DFT results

With r2SCAN+rVV10, we obtain for the reaction La-O + H2 → La-H + H-O of one molecule with one La-O bond in amorphous La2Si2O7 (at one 2.53 Å bond picked as typical, with the attacked La bonded to 8 O, and the leaving O to 4 La at angles of 93°, 103° and 111° to the bond, with the molecule beside it, before it reacts) (remark: a learned potential made the glass; other bonds change too) a net atomic charge on the attacked La (Bader) of 2.21 e, a Bader charge of the leaving oxygen of -1.33 e, a partial charge (Bader) on the attacking H of the molecule of 0.00 e and a QTAIM charge of the transferred H atom of -0.02 e.